We ran r2SCAN on a Zn atom (bonded to 4 O; 3.94 Å from the defect) at an O vacancy (charge 0; the missing O was bonded to 2 In, 1 Ga and 1 Zn; nearest metals In at 2.1 Å, Zn at 2.2 Å, In at 2.3 Å, Ga at 2.4 Å and Zn at 3.3 Å) in glassy InGaZnO4 (remark: not checked against measurements; a learned potential made the glass; with the core hole its sign may differ) and found that its initial-state Zn 1s core-level shift (CLS) from the mean Zn binding energy in the defect-free film is 0.19 eV and its initial-state chemical shift of the Zn 1s XPS binding energy from the same atom's defect-free value is 0.12 eV.